DFT results

- S2Sc2Te in No. 71, (001) in-plane biaxial strain of +1.5%: HSE effective mass of electrons 0.62 m_e
- Ca2F2Te in No. 164, (11-20) in-plane biaxial strain of -1%: r²SCAN+SOC effective mass of electrons 0.55 m_e
- Pb2Ge2SSe3 in Cmmm: TASK (remark: doubtful: the gap is so narrow that the bands may be inverted) effective mass of electrons 0.14 m_e
- Ba2BiO6Ta in No. 25, -3% uniaxial deformation along [010]: rSCAN (remark: doubtful) effective mass of electrons 1.26 m_e
- CsK2F3 in P-3m1: GGA-PBEsol effective mass of electrons 0.46 m_e
- MgS2 in No. 205: LDA effective mass of electrons 0.68 m_e
- CdHg2Zn2Te5 in R3m: r²SCAN+D3(BJ) effective mass of electrons 0.05 m_e
- Pb2MgZnS4 in Pmm2: TASK effective mass of electrons 0.35 m_e
- AlAsIn3P3 in No. 156, (0001) in-plane biaxial strain of -0.75%: r²SCAN+D4 effective mass of electrons 0.11 m_e
- C12H12Cl4N2Ni in No. 2: r²SCAN+rVV10 effective mass of electrons 1.04 m_e
- anorpiment (As2S3): PBEsol+D3(BJ) (remark: doubtful: it relaxed to a cell whose proportions differ from the given one's by over 8%) effective mass of electrons 0.45 m_e
- AlHO5Se in No. 15, in the HAlSO5 lattice: GGA-PBEsol effective mass of electrons 0.58 m_e
- C8H4Cr2S8P2 in No. 64: mBEEF (remark: doubtful) effective mass of electrons 4.26 m_e
- AlInP2 in No. 156, in the InAlAs2 lattice: GGA-PBEsol effective mass of electrons 0.09 m_e
- CdO3Sr2 in No. 139: MS2 effective mass of electrons 0.33 m_e
- AlInSb2 in No. 160, +2% biaxial strain parallel to (0001), zero out-of-plane strain: mBJ effective mass of electrons 0.06 m_e